DFT results

bare TiN(100) surface, Mo(CO)6 adsorbed on a full inhibitor layer of pivalic acid (bound by tBuCOOH → C5H9O2* + ½ H2; 3.9 per nm²), 1.78 nm² surface unit cell by optB88-vdW//r2SCAN+rVV10 (remark: not checked against measurements; its electronic state is in doubt; the reference layer relaxed to a lower form) => molecular adsorption energy (negative if bound) -0.53 eV
bare Ru(0001), reaction RuO4 → RuO3* + O* at a full inhibitor layer of butyltrihydroxysilane (bound by Si(nBu)(OH)3 → SiC4H11O3* + ½ H2; 5.1 per nm²), less one molecule per cell,, 1.57 nm² cell, gas at 10 Pa by transition-state theory on optB88-vdW//r2SCAN+rVV10 (remark: not checked against measurements; from a constrained structure, not a true saddle; the adsorbed precursor is ionized, so this holds only at about one per cell; the reference layer relaxed to a lower form; the top may be a constrained point on the way into the layer; with estimated vibrations) => log10 of the net rate per site in s⁻¹, ignoring competing reactions (150 °C) 0.6, log10 of the net rate per site in s⁻¹, ignoring competing reactions (250 °C) 2.1, log10 of the net rate per site in s⁻¹, ignoring competing reactions (350 °C) 2.0
amorphous HfO2 with 6.7 OH per nm², reaction [C6H6N]* + GaMe3 → Me* + [C6H6N]GaMe2 (GaMe3 = trimethylgallium) at a full inhibitor layer of aniline (bound by aniline + OH* → C6H6N* + H2O; 4.2 per nm²), less one molecule per cell,, 1.19 nm² cell, gas at 10 Pa by transition-state theory on r2SCAN+rVV10 (remark: not checked against measurements; from a constrained structure, not a true saddle; one patch of a glass that a learned potential made; the products lie above the transition state; with estimated vibrations) => log10 of the net rate per site in s⁻¹, ignoring competing reactions (150 °C) -9.8, log10 of the net rate per site in s⁻¹, ignoring competing reactions (250 °C) -8.6, log10 of the net rate per site in s⁻¹, ignoring competing reactions (350 °C) -7.7
bare W(110) surface, reaction MoCl5 → MoCl5* (between the inhibitors) at a full inhibitor layer of FC6H4NH2 (bound by FC6H4NH2 → C6H5NF* + ½ H2; 2.7 per nm²), in-plane cell area 1.48 nm², pressure of the gas 10 Pa by transition-state theory on r2SCAN+rVV10 (remark: not checked against measurements; each molecule is taken to wait as the bound ion; from a constrained structure, not a true saddle; the adsorbed precursor is ionized, so this holds only at about one per cell; the inhibitors move aside, over an unknown barrier; the top may be a constrained point on the way into the layer; with estimated vibrations) => log10 of the net rate per site in s⁻¹, ignoring competing reactions (250 °C) -2.5, log10 of the net rate per site in s⁻¹, ignoring competing reactions (400 °C) 0.3, log10 of the net rate per site in s⁻¹, ignoring competing reactions (550 °C) 0.2
SiO2(101) (α-cristobalite, NH2 coverage 4.9 nm⁻²), methoxo(methyl)bis(methylcyclopentadienyl)hafnium adsorbed, 1.63 nm² surface unit cell by r2SCAN+rVV10 (remark: the slab has a lower form; the surface is metastable, as it has a lower form) => change in the cell's dipole moment on adsorption (positive if its positive end points outward) -0.47 e Å, zero-point correction to the adsorption energy 0.03 eV, harmonic entropy of adsorption (250 °C, 1 bar) -205 J/(mol K)